{"compound": "Ga2SiTe", "space_group": "I-42d", "system": "temperature: 300, carriers: electrons, doping: 19", "method": "DFT (r2SCAN)", "μe (AMSET, 300 K, second-best axis) [cm²/Vs]": 342, "relative contribution of polar optical phonons to electron scattering in the pure crystal at 300 K [%]": 82, "1/τ_POP (electrons, pure crystal, 300 K) [per ps]": 14.7, "AMSET carrier mobility at an n-type doping level of 10¹⁹ cm⁻³ and T = 300 K [cm²/Vs]": 153, "σ (AMSET, ne = 10¹⁹ cm⁻³, T = 300 K) [S/cm]": 245, "peak n-type thermoelectric power factor S²σ at 300 K along the most favorable axis, from AMSET [μW/(cm K²)]": 65.0}
{"compound": "Sc2Ba2O5", "space_group": "Ima2", "system": "temperature: 300, carriers: electrons, doping: 19", "method": "DFT (r2SCAN)", "μe (AMSET, 300 K, second-best axis) [cm²/Vs]": 23, "relative contribution of polar optical phonons to electron scattering in the pure crystal at 300 K [%]": 98, "1/τ_POP (electrons, pure crystal, 300 K) [per ps]": 82.4, "AMSET carrier mobility at an n-type doping level of 10¹⁹ cm⁻³ and T = 300 K [cm²/Vs]": 33, "σ (AMSET, ne = 10¹⁹ cm⁻³, T = 300 K) [S/cm]": 53, "peak n-type thermoelectric power factor S²σ at 300 K along the most favorable axis, from AMSET [μW/(cm K²)]": 4.1}